TiWCP (R3m, no. 160), As-for-P substitution, substitution level 1/7 / r2SCAN+SOC / D(E) averaged from about 0.4 eV below to about 0.4 eV above E_F: 0.470 states/eV per atom
ordered Si₁.₅Ge₀.₅C (Pmm2, no. 25), neutral missing C atom (site 2 of 3), 24 atoms/cell / revPBE / D(E) averaged from about 0.4 eV below to about 0.4 eV above E_F: 0.172 states/eV per atom
CaCu₅ (P6/mmm, no. 191), Zr-for-Ca substitution, substitution level 1/6 / PBEsol / D(E) averaged from about 0.4 eV below to about 0.4 eV above E_F: 0.442 states/eV per atom
TiMo₃Te₈ (Pm, no. 6) / rSCAN / D(E) averaged from about 0.4 eV below to about 0.4 eV above E_F: 0.447 states/eV per atom